Calculated properties

zinc blende indium phosphide (space group F-43m, cubic), defect pair of indium-site cadmium and a phosphorus-on-indium antisite (Cd_In–P_In), charge -1, C1 symmetry, local vibrational mode: the highest of 10; RPBE at r²SCAN's lattice; harmonic wavenumber (64-site cell, one k-point) 412 cm-1
Cu-site Ge at the symmetric tilt grain boundary with (101) boundary plane and [010] tilt axis in θ-CuAl2, one solute atom per 0.92 nm²; DFT-r2SCAN (remark: not checked against measurements; a lower structure of the clean boundary exists); segregation energy from a substitutional site in bulk CuAl2 (negative if bound) (most stable site) -0.08 eV
tetragonal (P42/nmc) Hf0.5Zr0.5O2 with La on 3.12% of the cation sites, Gd on 3.12% of the cation sites and compensating vacancies on 1.56% of the O sites, stress-free, one quasi-random Hf15Zr15LaGdO63 cell; HSE06 on r²SCAN+rVV10 geometries (remark: not checked against measurements; the tetragonal cell is distorted, and is tetragonal only on average; 4f levels left out); highest filled level relative to the polar Pca21 phase's (aligned at the anions) -0.04 eV; lowest empty level relative to the polar Pca21 phase's (aligned at the anions) 0.62 eV
SiO2 on the polar faces of Al0.25Ga0.75N, N atom (bonded to 1 Al at 1.88 Å and 3 Ga at 1.92 to 1.95 Å; 3.4 Å from the defect's centre; 3.9 Å into the Al0.25Ga0.75N from the interface at the metal face (0001) of Al0.25Ga0.75N) at a Ga dangling bond (backed by three N) with Si in place of the Ga (charge 0; 0.5 Å into the Al0.25Ga0.75N from the interface at the metal face (0001) of Al0.25Ga0.75N) in a stack; PBEsol ΔSCF on HSE06 geometries (remark: atoms' shifts narrowly missed their lab check; one small model of the interface); core-level N 1s binding-energy shift (relative to the same atom without the defect) -0.03 eV; initial-state part of the N 1s shift (relative to the same atom without the defect) -0.06 eV; final-state (screening) part of the N 1s shift (relative to the same atom without the defect) 0.03 eV
surface-hydroxylated m-HfO2(001) (7.6 OH_br/nm²), surface O atom (bonded to H and 2 Hf; donating an H bond to O; 0.3 Å below the adsorbate-free surface's top heavy atom) beside reacted HBr (split into Br (on Hf) and H (on O)), coverage 0.95 per nm²; HSE06 ΔSCF on r²SCAN+rVV10 geometries (remark: its lab check passed, but had no case like this; other products may be lower); core-level O 1s binding energy (from the vacuum level of the adsorbate-free surface, calibrated to one measured line) 536.25 eV; core-level O 1s binding-energy shift (relative to the substrate's own line) 0.94 eV
amorphous SiO2 with a monoclinic HfO2(001) overlayer, Hf atom (bonded to 6 O at 2.02 to 2.39 Å and 1 N at 2.10 Å; bonded to the added N; 1.3 Å into the monoclinic HfO2 from the interface) at an O vacancy with added N (charge -1; 0.3 Å into the monoclinic HfO2 from the interface) in a stack; r²SCAN ΔSCF on HSE06 geometries (remark: atoms' shifts narrowly missed their lab check; one small model of the interface; the frozen core made Hf's shifts 21% too large in test molecules); core-level Hf 4f binding-energy shift (relative to the same atom without the defect) -0.87 eV
product complex of the vapor-phase ligand redistribution BBr2CH2CH3 + Zn(C2H5)2 → BBr(CH2CH3)2 + Zn(C2H5)Br, singlet; PW6B95-D3(BJ)//ωB97X-D3(BJ) (remark: not checked against measurements); enthalpy at 298 K relative to the separated reactants -162.0 kJ/mol
Zr(CH3NCH2)(N(CH3)2)3 adsorbed on Al-terminated D023-ZrAl3(110); rev-vdW-DF2; net Bader charge on the adsorbate -1.45 e; work function change on adsorption (one adsorbate per 2.45 nm²) -0.75 eV; highest harmonic wavenumber of the adsorbate 3046 cm-1
bilayer of α-In2Se3-type In2S3 (fourfold side up) on α-In2Se3-type In2S3 (fourfold side down) in AbBcA AcBbA stacking, under a vertical pressure of 4 GPa, sites lettered from the bottom, anions in capitals; DFT (LDA) (remark: not checked against measurements; a layer's own planes slip at some shifts, so it may keep its form only by symmetry); energy (enthalpy) relative to AbBcA BaCcB stacking 341.51 meV per unit cell; interlayer spacing between the facing atomic planes 3.175 Å
3C-gallium phosphide, defect pair of gallium-site magnesium and a vacancy on the phosphorus sublattice (Mg_Ga–V_P), in its lowest form at each charge; DD-r²SCAN (remark: not checked against measurements); transition level above valence band (-1/-2) 1.66 eV; pressure coefficient of the transition level's height above the valence band (-1/-2) -16 meV/GPa; pressure coefficient of the transition level's depth below the conduction band (-1/-2) -1 meV/GPa
Si on Se's site in free-standing monolayer 1T-ZrSe2; r²SCAN+rVV10+SOC (remark: depends on the cell's size; a carrier spreads over the cell; one charge is never the lowest in HSE06 (negative U); such values missed their lab check); transition level above valence band (0/-1) 0.63 eV; transition level below conduction band (0/-1) 0.06 eV; transition level relative to the vacuum level (0/-1) -5.20 eV
tungsten disilicide (WSi2) (space group I4/mmm, tetragonal), Nb_i diffusion; optB86b-vdW on r²SCAN geometries (remark: not checked against measurements; may not be converged with the cell's size); solution energy at the highest saddle (against bulk Nb) 9.14 eV
reaction cyclo[C(CH3)N(CH3)SiHN(CH3)]* → SiHN(C(CH3)(NCH3))(CH3)* on Ni/Si-terminated NiSi(010) (axes b < a < c); optB88-vdW//rev-vdW-DF2 (remark: the same calculation in rev-vdW-DF2 missed its lab check); activation barrier from the adsorbed reactant 0.10 eV
isolated Co adatom at a close-packed step edge of Mo(110); RPBE (remark: the same calculation in r2SCAN+rVV10 missed its lab check on barriers; functionals disagree on its spin); hopping barrier on the upper terrace 0.465 eV; hopping barrier along the step's foot 0.481 eV; barrier for descending the step by a hop, from its upper edge 0.857 eV; Ehrlich-Schwoebel barrier by a hop (descent saddle less terrace saddle) 0.614 eV; barrier for descending the step by exchange, from its upper edge 0.895 eV; Ehrlich-Schwoebel barrier by exchange (descent saddle less terrace saddle) 0.652 eV
amorphous Si3N4 slab bearing 4.3 NH2 and 4.3 NH per square nanometer of surface, band of the Si-N stretch of NH bonded to Hf and Si (mixed with the bend of NH bonded to Hf and Si; one mode per cell) at the reacting site after the step N-H* + HfCl4 → N-HfCl3* + HCl, 1.2 nm² cell; r²SCAN+rVV10 (remark: one small patch, and a learned potential made the glass; the product may have lower forms); mean length of the stretching bonds 1.704 Å; Cartesian force constant between the bond's two atoms (along the bond) 20.9 eV/Å²; share of the named motion in the band 53 %
α-cristobalite SiO2(101) surface with 4.9 single silanol groups per nm², Sb atom (in C6H18ClSb2Si2; bonded to Cl and Sb, and to O of the surface) of the adsorbed product of the step O-SbCl2* + Sb(SiMe3)3 → O-SbCl(Sb(SiMe3)2)* + SiMe3Cl (earlier: SbCl3 binds at O-H and loses Cl as HCl), coverage 0.61 per nm²; r²SCAN+rVV10 (remark: the product may have lower forms); bond length Sb-Cl 2.44 Å; bond length Sb-Sb 2.84 Å; bond length Sb-O (to the surface) 1.96 Å; height above the adsorbate-free surface's top heavy atom 1.2 Å
Br-doped In2O3 (Ia-3, 9.5×10²⁰ cm⁻³, 2.08% of O sites substituted), periodic array of neutral dopants, at the undoped r2SCAN lattice, no spin-orbit coupling; LAK on r²SCAN geometries (remark: not checked against measurements); shift of the valence band edge on doping (aligned at the host's cores) -0.032 eV; spectral weight kept by the valence band edge 96 %; share of the valence band edge on Br 1.3 %; shift of the conduction band edge on doping (aligned at the host's cores) 0.004 eV; spectral weight kept by the conduction band edge 98 %; share of the conduction band edge on Br 0.9 %
hydroxylated rutile SnO2(110) at terminal and bridging OH coverages of 4.7 and 4.7 per nm², reaction O-H* + O-SnMe(NMe2)2* → (O)2SnMe(NMe2)* + HNMe2 (later ligand exchange; following O-H* + SnMe(NMe2)3 → O-SnMe(NMe2)2* + HNMe2; the grafted Sn is bonded to one O and one OH of the surface), 1.29 nm² cell; r²SCAN+rVV10 (remark: not checked against measurements; other bonds change too; sensitive to the slab's thickness); reaction energy (to the separated products) 0.82 eV; reaction energy (to the adsorbed products, before desorption) -0.07 eV; desorption energy of the gaseous product 0.88 eV
otherwise hydrogen-terminated Ge(001) 2x1 surface, reaction SiHCl3(g) → SiHCl2* + Cl* (dissociative adsorption; SiHCl2 goes to the Ge atom and Cl to the Sn atom) at the two atoms of one dimer (bare Ge and bare Sn), 2.56 nm² cell; HSE06-D3(BJ)//r²SCAN+rVV10 with a ωB97M-V cluster correction (remark: not checked against measurements); adsorption energy before reaction (negative if bound) -0.60 eV; reaction energy (from the separated reactants to the product) -1.64 eV
non-defective Al-O bond near the Al2O3-on-Ge(001) interface, 0.9 Å into the amorphous Al2O3 from interface 1, the upper (001) face of Ge against Al2O3, total charge 0, reaction: Al-O + H2O → Al-OH + H-O; DFT-HSE06 (remark: one path at one site in one model; an end point may not be fully relaxed; the end is hardly a minimum; the path dips below its start; not checked against measurements); reaction energy (final less initial state) 0.46 eV
aluminum arsenide (AlAs) (space group F-43m, cubic), recoiling As atom, bonded to 4 Al, 144-atom cell at 0 K, kicked along [-0.08 -1 -0.75], 33° from pointing at a bonded neighbour, on a line that passes 0.6 Å from the As atom 4.0 Å ahead, one trajectory after a recoil of 46.9 eV; r²SCAN molecular dynamics; distance of the struck atom from its site (at 60.4 fs) 3.60 Å; distance of the struck atom from its site (at 88.87 fs) 4.03 Å; distance of the struck atom from its site (at 134.5 fs) 4.79 Å; distance of the struck atom from its site (at 202.69 fs) 5.71 Å; distance of the struck atom from its site (at 299.7 fs) 5.29 Å; distance of the struck atom from its site (at 451.07 fs) 4.94 Å
OH-covered β-Ga2O3(010) (terminal hydroxyl density 5.8 nm⁻², bridging hydroxyl density 5.8 nm⁻²), surface O atom (bonded to 2 Ga, and to Zn of the adsorbate; 2.0 Å below the adsorbate-free surface's top heavy atom) beside the adsorbed product of the step O-ZnEt* + H2O → O-Zn(OH)* + C2H6 (earlier: ZnEt2 binds at O-H and loses Et as C2H6), coverage 0.73 per nm²; PBEsol ΔSCF on r²SCAN+rVV10 geometries (remark: its lab check passed, but had no case like this; the product may have lower forms); core-level O 1s binding energy (from the vacuum level of the adsorbate-free surface, calibrated to one measured line) 535.37 eV; core-level O 1s binding-energy shift (relative to the substrate's own line) -0.40 eV
alpha-alumina (space group R-3c, rhombohedral), oxygen-site boron (B_O); DFT-r2SCAN; local moment on the B atom (charge +4, in its PAW sphere) 0.26 μB
rutile TiO2 with 2 Ti replaced by Sc and 1 oxygen vacancy in a supercell of 8 formula units, lowest arrangement found, (110) film clamped to the lattice of RuO2, space group Imm2, the ideal rutile cell's axes a ≤ b; DFT-PBEsol (remark: not checked against measurements; for one orientation of the dopants; the film keeps a shear from its dopants' order); lattice constant a 4.575 Å; lattice constant b 4.575 Å; lattice constant c 3.096 Å